Simulation summary

Q: What does r2SCAN+rVV10 give for the reaction Hf(CH3)2* + F* + CH4(g) → Hf(CH3)3* + HF(g) at a top Hf atom (originally bonded to 6 F) on a-HfOF₂ (1.39 nm^2 surface supercell) (remark: not checked against measurements; one site of one small amorphous model)?
A: The reaction energy of ligand uptake is 2.67 eV.

Q: What does RPBE//r2SCAN+rVV10 give for the reaction Al* + F* + HNMe2(g) → Al(NMe2)* + HF(g) at a top Al atom (originally bonded to 3 F and 3 O) on fluorinated α-phase Al₂O₃(0001) with 10.2 F per square nanometre (1.37 nm² cell of a rebuilt version of the surface) (remark: not checked against measurements; the starting site has a lower form; the surface has many rebuilt forms, and lower ones may exist)?
A: The reaction energy of ligand uptake is 0.50 eV.

Task: estimate the HSE06-D3(BJ)//r2SCAN+rVV10 result for the reaction AlI* + F* + SiI4(g) → AlI2* + SiFI3(g) at a top Al atom (originally bonded to 5 F) on α-AlF3(01-12) at its fivefold site (1.92 nm² cell) (remark: not checked against measurements; a state may be metastable).
Answer: reaction energy of ligand uptake 0.56 eV

Q: What does rev-vdW-DF2//r2SCAN+rVV10 give for the reaction Zr(OCH3)3* + F* + CH3OH(g) → Zr(OCH3)4* + HF(g) at a top Zr atom (originally bonded to already come out onto the surface, 6.4 Å from its site, and has 6 F) on fluorinated monoclinic ZrO2(-111), with 18.0 F per nm² (in a rebuilt form of the surface, 1.33 nm² cell) (remark: not checked against measurements; includes a rearrangement of the surface; the surface has many rebuilt forms, and lower ones may exist; the surface is metastable, as it has a lower form)?
A: The reaction energy of ligand uptake is 0.00 eV.

Q: What does RPBE//r2SCAN+rVV10 give for the reaction Zr(hfac)* + F* + Hhfac(g) → Zr(hfac)2* + HF(g) at the added Zr atom (originally bonded to 6 F) on β-ZrF4(100) with one added ZrF4 unit (1.54 nm² cell) (remark: not checked against measurements)?
A: The reaction energy of ligand uptake is 0.69 eV.

Q: What does ωB97M-V//r2SCAN+rVV10 give for the reaction Ga(CH3)* + F* + Al(CH3)3(g) → Ga(CH3)2* + AlF(CH3)2(g) at the added Ga atom (originally bonded to 6 F) on (01-12) surface of GaF₃ with one extra GaF₃ unit (2.01 nm^2 surface supercell) (remark: not checked against measurements; a state may be metastable)?
A: The reaction energy of ligand uptake is -0.92 eV.

Task: estimate the rev-vdW-DF2//r2SCAN+rVV10 result for the reaction Zn(Me2amd)* + F* + H(Me2amd)(g) → Zn(Me2amd)2* + HF(g) (Me2amd = N,N'-dimethylacetamidinate) at a top Zn atom (originally bonded to 5 F) on ZnF2(110) (1.65 nm² cell) (remark: not checked against measurements; a state may be metastable).
Answer: reaction energy of ligand uptake 0.16 eV

Task: estimate the ωB97M-V//r2SCAN+rVV10 result for the reaction InCl2* + F* + SiCl4(g) → InCl3* + SiFCl3(g) at a top In atom (originally bonded to 3 O and 3 F) on fluorinated In₂O₃(111) surface of the bixbyite phase at a F coverage of 3.4 nm⁻² (1.78 nm^2 surface supercell) (remark: not checked against measurements; a state may be metastable).
Answer: reaction energy of ligand uptake -0.85 eV